First-principles data

formula & space group & case & theory & remark & result & experiment \\
\hline
ordered Cu₂Sb₀.₅As₀.₅ & P4mm & neutral Sb vacancy, periodic cell with 24 atoms & AM05 & - & electronic DOS in a window of about ±0.4 eV centered on the Fermi energy 0.341 states/eV per atom & - \\
CuPt-ordered InP₀.₅As₀.₅ & - & (112̄0) surface, 8.5 Å thick & DFT (PBE) & - & valence band maximum below the vacuum level 5.12 eV & - \\
CoNi₂S₄ & I4₁/amd & - & DFT (PBE) & - & electronic DOS in a window of about ±0.4 eV centered on the Fermi energy 0.555 states/eV per atom & - \\
NiAu & C2/m & (001) surface, 12.9 Å thick & CHGNet 0.3.0 (machine-learned potential) & - & surface energy σ 0.82 J/m^2 & - \\
Sr₂ZrTiO₆ & Fm3̄m & - & DFT (PBEsol) & - & average high-frequency dielectric constant 5.349; zero-frequency electronic refractive index (directional average) 2.313; birefringence n_∥ − n_⊥ relative to the optic axis 0.000 & - \\
AgPAsI & Pmm2 & (110) surface, 11.0 Å thick & DFT (LDA) & doubtful: the cells may differ in a second way, such as a distortion that only some of them made, so their differences needn't come from the stated change & electronic DOS in a window of about ±0.2 eV centered on the Fermi energy 0.186 states/eV per atom & - \\
smithsonite (zinc carbonate) & - & - & DFT (PBE) & - & length of lattice vector a 4.714 Å; length of lattice vector c 15.27 Å & a = 4.653, c = 15.025 Å (calcite type (smithsonite), 299 K, X-ray diffraction) \\
AlSb & F-43m & (110) surface, 13.2 Å film & DFT (PBEsol) & - & conduction band minimum below the vacuum level 4.21 eV & electron affinity = 3.65 eV (single crystal, (110) face, photoelectric threshold minus gap) \\
damiaoite (PtIn₂) & - & (111) surface, 11.0 Å thick & DFT (PBE) & doubtful & electronic DOS in a window of about ±0.2 eV centered on the Fermi energy 0.458 states/eV per atom & - \\
alpha-hafnium & - & (101̄0) surface, 11.0 Å thick & DFT (PBEsol) & - & vacuum work function 3.98 eV & Hf (hcp, P63/mmc): work function = 3.9 eV (photoemission) \\
ordered W₀.₈Mo₀.₂N & P6̄m2 & neutral Mo vacancy, 40-atom supercell, elemental reference states & AM05 & doubtful: it includes the strain energy of another functional's geometry & E_form -0.53 eV & - \\
InFeO₃ & P6₃/mmc & - & RPBE & - & electronic DOS in a window of about ±0.4 eV centered on the Fermi energy 0.322 states/eV per atom; spin polarization around the Fermi energy 8.76 %; largest local spin magnetic moment μ_spin 3.932 Bohr magnetons & - \\
Pt2Se3Te & P3m1 & sheet, 3 layers & DFT (r2SCAN) & - & electronic DOS in a window of about ±0.2 eV centered on the Fermi energy 0.226 states/eV per atom & - \\
AlGaS3 & R3c & - & DFT (PBE) & - & average electron effective mass 0.16 m_e & - \\
VSSe & P63mc & sheet, 2 layers & PBE+D3(BJ) & - & cleaving energy 0.63 J/m^2 & - \\
GaAlAsBi & R3m & (112̄0) surface, 4.3 Å thick & DFT (PBE) & - & conduction band minimum below the vacuum level 3.61 eV & - \\